First-principles data

We ran r2SCAN+rVV10 on Cs2Hg3Se4 (Ibam) and found that its m_e*[001] is 0.19 m_0, its m_e*[100] is 0.26 m_0 and its electron effective mass along b is 0.31 m_0. We ran r2SCAN+rVV10 on monoclinic RbBeCl3 (No. 12) and found that its conduction-band effective mass 3° off the bc-plane normal is 0.41 m_0, its electron effective mass along b is 0.42 m_0 and its conduction-band effective mass at 3° from the c axis is 0.43 m_0. We ran r2SCAN on monoclinic Ca2CmNbO6 (No. 7) and found that its electron effective mass along b is 2.2 m_0, its m_e*[100] is 2.9 m_0 and its effective electron mass along c* is 6.0 m_0. When TlUV2O8 (P-3m1) is calculated with r2SCAN+U, the in-plane (ab) electron effective mass is 1.2 m_0.